Simulation summary

According to r²SCAN on r²SCAN+rVV10 geometries, an F atom (in FXe; bonded to Xe) of reacted XeF2 (split into FXe (on O) and F (on Si)) on amorphous SiO2 surface with OH at an areal density of 4.1 nm⁻² (coverage 0.69 per nm²) (remark: one small patch, and a learned potential made the glass; the surface is metastable, as it has a lower form; other products may be lower; less sure, as electrons probably drifted into a level that the hole pulls down) has a final-state partial charge on F from Bader analysis, including the charge of the core hole of 0.04 e and a gain in QTAIM electron population of the adsorbate due to the core hole (exaggerates the charge transfer) of 0.39.
According to r²SCAN+rVV10//rev-vdW-DF2, C2H4/Mo(321) (remark: the same calculation in rev-vdW-DF2 missed its lab check) has an E_ad (negative = bound) of -2.09 eV and a formation energy relative to CH4(g) and H2(g) of 0.53 eV.
According to RPBE//rev-vdW-DF2, CH2CHCH* dissociation to CH2CHC* + H* at the (0001) surface of ruthenium (remark: not checked against measurements) has a reaction energy at infinite separation of the adsorbed species of -0.34 eV.
According to r²SCAN+rVV10//rev-vdW-DF2, H2* → 2 H* on H-precovered Rh(111) (7.9 H/nm²) (1.01 nm² cell) (remark: not checked against measurements; the slab's lower magnetic state isn't used) has a reaction energy at infinite separation of the adsorbed species of -0.55 eV.
At the r2SCAN level, an O atom (bonded to 2 In and 2 Ga at 1.90 to 2.30 Å) in amorphous InGaZnO4 generated with a cooling rate of 270 K/ps (defect-free, quenched sample 5) (remark: such values missed their lab check; a learned potential made the glass) shows a ¹⁷O quadrupolar coupling constant C_Q of -1.22 MHz and an EFG asymmetry parameter η of 0.32.
At the rev-vdW-DF2 level, the reaction IrCl(CO)3* + Zn* → Ir(CO)3* + ZnCl* on Ir(111) shows a r(Ir···Cl) of the scissile bond in the transition structure of 3.26 angstrom, a Cl-Zn bond length in the transition state (forming bond) of 2.80 angstrom, a magnitude of the imaginary frequency at the transition state in the rigid-slab approximation of 26 cm⁻¹ and a Bader charge on the adsorbate in the transition state (net) of -0.17 e.
According to ωB97M-V//ωB97X-D3(BJ), gaseous Ni(SiH3)(acac) (acac: acetylacetonate) (remark: the singlet is spin-contaminated, so the true gap may be twice this) has an E_S − E_T of 34.9 kJ/mol.
At the r²SCAN-D4//ωB97X-D3(BJ) level, the gas-phase dissociation ZnEt2(thf) → ZnEt(thf) + C2H5 (thf: tetrahydrofuran) (remark: not checked against measurements) shows a ΔE_diss(0 K) of 2.65 eV.
According to optB88-vdW//r²SCAN+rVV10, the reaction Hf(NMe2)4 → C8H23HfN4* + H* (by C-H scission; Hf(NMe2)4 = tetrakis(dimethylamido)hafnium) at a full inhibitor layer of 1-octanethiol (bound by OctSH → C8H17S* + ½ H2; 6.1 per nm²) on clean (111) facet of Cu (1.48 nm² cell) (remark: not checked against measurements; a structure isn't fully relaxed; a surface atom is drawn up, over an unknown barrier; from a constrained structure, not a true saddle; its electronic state is in doubt) has a transition-state level, with the zero of energy at the separated reactants of 3.58 eV and a transition-state energy relative to the adsorbed state of 4.30 eV.
At the HSE06 ΔSCF on r²SCAN geometries level, a Ga atom (neighbours O at 1.83, 1.83, 1.88 and 1.90 Å; nearest metal In at 3.01 Å) in amorphous In-Ga-Zn oxide (In:Ga:Zn = 3:1:2) (defect-free, quenched sample 7) (remark: not checked against measurements; a learned potential made the glass) shows a XPS chemical shift ΔE_b of the Ga 2p level relative to its mean in the defect-free film of 0.02 eV.
According to ωB97M-V//PBE0-D3(BJ), the gas-phase reaction Ge(dmp)2 → Ge(dmp) + dmp (dmp: 3-dimethylaminopropyl) (remark: not checked against measurements) has a bond dissociation energy at 298 K (as an enthalpy) of 281.0 kJ/mol, a ΔG_rxn at 298 K and 1 bar of 213 kJ/mol, a ΔG_rxn at 500 K and 1 bar of 166 kJ/mol and a ΔG_rxn at 700 K and 1 bar of 119 kJ/mol.
At the r²SCAN on HSE06 geometries level, C on Si's site in β-Si3N4 (P63/m) (charge -1, spin 1/2, about C1 symmetry, nucleus: Si with 4 N at 1.72 to 1.74 Å, 2.52 Å from the atom with the most spin) (remark: this charge is never the stable one; the isotropic part lacks core polarization) shows a ²⁹Si Fermi contact term of -66.9 MHz and a b(²⁹Si) (A∥ = a + 2b) of -3.61 MHz.
At the CCSD(T)//ωB97X-D3(BJ) level, gaseous GaCl2(NH2) (name: amidodichlorogallium) (remark: not checked against measurements) shows an IE_ad of 9.88 eV, an electron affinity E(optimized neutral) − E(optimized anion) of 1.09 eV and an anion vertical detachment energy of 2.68 eV.
At the transition-state theory on rev-vdW-DF2//r²SCAN+rVV10 level, tetrakis(dimethylamido)hafnium adsorbed on a full inhibitor layer of trimethoxy(propyl)silane (bound by Si(nPr)(OMe)3 + H* → SiC5H13O2* + CH4O; 2.3 per nm²), less one molecule per cell, on hydroxylated monoclinic ZrO2(-111), with 4.5 bridging OH per nm² (1.33 nm² cell, gas at 10 Pa) (remark: not checked against measurements; with estimated vibrations) shows a log10 of the equilibrium fractional coverage of the molecular (non-dissociated) precursor state at 250 °C, ignoring its reactions of -6.2.
At the CCSD(T)//PBE0-D3(BJ) level, the gas-phase reaction PH3 → PH2 + H shows a molar enthalpy of reaction at 298 K of 342.1 kJ/mol.
According to DD-r²SCAN, the Se_C defect in 4H-SiC (P6_3mc, No. 186) (on the hexagonal site of C, net spin 1 μB at charge +1 and 0 μB at charge 0) (remark: such values missed their lab check) has a full width at half maximum of the emission band at 0 K for hole capture at charge 0 of 0.50 eV.
At the RPBE//rev-vdW-DF2 level, the reaction CH3C(CH2)C(CH3)CH3* → dmbd* + H* on Al-terminated RuAl(100) (dmbd: 2,3-dimethylbutadiene) (remark: not checked against measurements) shows a reaction energy at infinite separation of the adsorbed species of -0.09 eV.
According to r²SCAN-D4/SMD//B3LYP-D4 with 12 explicit outer waters, CH4N2O binding to [Al(H2O)6]³⁺ in water (giving [Al(CH4N2O)(H2O)5]³⁺ + H2O) (ligand, in any protonation state: urea) (remark: the same calculation in ωB97M-V/SMD missed its lab check; the method's mean absolute error on like measurements is 1.9 log units) has a log10 of the association constant at 25 °C of 0.6.
According to CCSD(T)//ωB97X-D3(BJ), gaseous SbI (name: antimony monoiodide) (remark: not checked against measurements; probably a little low, as the bonds to iodine come out too short) has an electron affinity (vertical) of 1.50 eV and an anion vertical detachment energy of 1.64 eV.
At the PBEsol level, the band of the Si-Si stretch of SiH2 bonded to two Si (mixed with the Si-Si stretch of SiH3 bonded to Si; motion of the slab's own bonds; one mode per cell) at the reacting site after the step Si2H6(g) → Si2H5* + H* (at two bonded surface atoms (bare Si and bare Si)) on Si(110) slab with H atoms on the remaining surface sites (1.3 nm² cell) (remark: not checked against measurements; the product may have lower forms) shows an infrared band strength per cell for out-of-plane polarisation of 0.0 km/mol.
According to r2SCAN, an O atom (bonded to 4 In; 3.56 Å from the defect) at an O vacancy (charge 0; the missing O was bonded to 2 In and 1 Ga; nearest metals In at 1.6 Å, In at 1.8 Å, Ga at 2.8 Å, In at 3.2 Å and In at 3.9 Å) in amorphous indium gallium zinc oxide with an atomic ratio of In:Ga:Zn = 4:1:1 (remark: such values missed their lab check; a learned potential made the glass; includes a lasting rearrangement of the glass) has a ¹⁷O quadrupolar coupling constant C_Q of -2.59 MHz and an EFG asymmetry parameter η of 0.44.
At the r2SCAN level, one extra Mo atom in 7% F fluorosilicate glass (SiOF) (charge +2, Fermi level at mid-gap, mean over cells' lowest sites) (remark: not checked against measurements; the glass is a bond-switching model) shows an insertion energy relative to bulk Mo of 5.33 eV and an incorporation energy relative to an isolated Mo atom of -0.28 eV.
According to r²SCAN+rVV10//rev-vdW-DF2, cyclo[CH(SiH3)CHCHCHCH] adsorbed on Si-terminated C49-TiSi2(021) (axes a < c < b) (remark: the same calculation in rev-vdW-DF2 missed its lab check) has an E_ad (negative = bound) of -1.98 eV and a formation energy (gas-phase references: SiH4, CH4, H2) of 4.78 eV.
At the LAK on r²SCAN geometries level, an O atom (bonded to 4 In; 3.61 Å from the defect) at an O vacancy (charge 0; the missing O was bonded to 2 In and 1 Ga; nearest metals Ga at 1.7 Å, In at 1.9 Å, In at 2.0 Å, Ga at 3.7 Å and In at 3.7 Å) in amorphous In-Ga oxide (In:Ga = 1:1) (remark: such values missed their lab check; a learned potential made the glass; the structure isn't a minimum in HSE06) shows a ¹⁷O quadrupolar coupling constant C_Q of -3.05 MHz.